First-principles data

| Compound | Space group | Method | Remark | Ratio of bulk modulus to shear modulus | Longitudinal acoustic velocity [km s⁻¹] | Transverse elastic wave velocity v_t [km s⁻¹] | Average sound velocity [km s⁻¹] | Debye temp. [K] | Minimum lattice thermal conductivity κ_min [W/(m·K)] |
|---|---|---|---|---|---|---|---|---|---|
| Ag2Zn2Sn | P4/mbm | r2SCAN | metallic, and in good metals electrons carry most of the heat | 4.89 | 3.48 | 1.39 | 1.58 | 179 | 0.50 |
| Al1 Cu3 Y4 | Pmm2 | r2SCAN | - | 3.98 | 4.13 | 1.79 | 2.02 | 213 | 0.54 |
| Ir1 Zn5 | Cmmm | r2SCAN | metallic, and in good metals electrons carry most of the heat | 2.83 | 4.32 | 2.12 | 2.38 | 295 | 0.83 |
| rhombohedral indium oxide | - | r2SCAN | - | 2.58 | 6.08 | 3.08 | 3.45 | 440 | 1.2 |
| Zr4TiSiSb2 | I4/mcm | r2SCAN | metallic, and in good metals electrons carry most of the heat | 1.90 | 5.54 | 3.08 | 3.43 | 375 | 0.88 |
| C₄H₇ClN₂Na₂O₄S | Imma | r2SCAN+rVV10 | - | 2.25 | 4.84 | 2.56 | 2.86 | 381 | 1.1 |
| C₃₄H₄₄ | P1̄ | r2SCAN+rVV10 | - | 2.22 | 3.94 | 2.09 | 2.33 | 346 | 1.1 |
| O9 P2 V1 Zn2 | I4cm | r2SCAN+U | - | 2.92 | 5.69 | 2.76 | 3.10 | 394 | 1.1 |
| Ca1 Mg5 Sb4 | P3̄m1 | r2SCAN+rVV10 | - | 1.95 | 4.41 | 2.43 | 2.71 | 269 | 0.57 |
| C₄H₁₄O₈P₂Zn | C2/c | r2SCAN+rVV10 | - | 2.05 | 4.18 | 2.27 | 2.54 | 358 | 1.1 |
| Au2 Mn1 Pd6 | C2/m | r2SCAN | metallic, and in good metals electrons carry most of the heat | 3.15 | 4.30 | 2.03 | 2.28 | 273 | 0.75 |
| Ga2 Ir1 Mn2 Ni3 | P4̄m2 | r2SCAN | metallic, and in good metals electrons carry most of the heat | 3.12 | 5.00 | 2.37 | 2.67 | 341 | 1.0 |
| Fe1 O24 P6 Ti4 | P1̄ | r2SCAN+U | - | 2.17 | 7.82 | 4.18 | 4.67 | 597 | 1.7 |
| Ga1 N1 Pd1 Sr2 | P2₁/m | r2SCAN | metallic, and in good metals electrons carry most of the heat | 2.77 | 3.67 | 1.81 | 2.03 | 213 | 0.50 |
| BiAsO₄ (bismuth arsenate) | P2₁/c | r2SCAN | - | 2.08 | 4.47 | 2.42 | 2.70 | 338 | 0.91 |
| N1 O3 Sr2 Ta1 | Immm | r2SCAN | - | 1.71 | 6.23 | 3.57 | 3.97 | 483 | 1.2 |
| Cu1 Ga5 Ti4 | P4/m | r2SCAN | metallic, and in good metals electrons carry most of the heat | 1.78 | 5.78 | 3.27 | 3.64 | 438 | 1.1 |
| YNi4In6 | I-42m | r2SCAN | metallic, and in good metals electrons carry most of the heat | 1.74 | 4.65 | 2.65 | 2.94 | 328 | 0.78 |
| La4CoSn8 | Pmm2 | r2SCAN | metallic, and in good metals electrons carry most of the heat | 1.69 | 3.75 | 2.16 | 2.40 | 234 | 0.48 |
| Al4 Cd1 P4 Se1 | R3m | r2SCAN | - | 1.98 | 6.51 | 3.58 | 3.99 | 425 | 0.97 |
| C₂H₈Br₃CuNO | P1̄ | r2SCAN+rVV10 | - | 2.38 | 2.97 | 1.54 | 1.73 | 221 | 0.62 |
| ScCuAu | I4mm | r2SCAN | metallic, and in good metals electrons carry most of the heat | 2.53 | 4.30 | 2.18 | 2.45 | 286 | 0.74 |
| CaPd2In7 | I4/mmm | r2SCAN | metallic, and in good metals electrons carry most of the heat | 2.16 | 3.73 | 1.99 | 2.23 | 233 | 0.53 |
| K1 O2 Pb1 | P1̄ | r2SCAN | - | 1.61 | 3.20 | 1.87 | 2.07 | 236 | 0.57 |
| Rh2 Se3 | Pbcn | r2SCAN | - | 1.99 | 5.28 | 2.89 | 3.23 | 364 | 0.89 |
| Ba5 Mn4 O21 Sm8 | I4/m | r2SCAN+U | - | 2.11 | 5.29 | 2.85 | 3.19 | 382 | 0.99 |
| Cr1 Ir1 Ni2 | P4/mmm | r2SCAN | metallic, and in good metals electrons carry most of the heat | 1.78 | 5.59 | 3.17 | 3.52 | 459 | 1.3 |
| Y4Cu2ZnAl | R-3m | r2SCAN | metallic, and in good metals electrons carry most of the heat | 2.06 | 4.59 | 2.49 | 2.78 | 295 | 0.68 |
| Cr2 Mg1 Pd8 | C2/m | r2SCAN | metallic, and in good metals electrons carry most of the heat | 2.55 | 4.87 | 2.47 | 2.77 | 335 | 0.90 |
| Mo2 Nb6 Ta1 | C2/m | r2SCAN | metallic, and in good metals electrons carry most of the heat | 4.68 | 5.05 | 2.06 | 2.33 | 268 | 0.76 |
| Cl1 Rh1 Te1 | C2/m | r2SCAN+rVV10 | - | 1.87 | 3.11 | 1.74 | 1.93 | 202 | 0.45 |
| In4 Mn1 Rh5 | P4/mmm | r2SCAN | metallic, and in good metals electrons carry most of the heat | 2.37 | 5.03 | 2.61 | 2.93 | 346 | 0.90 |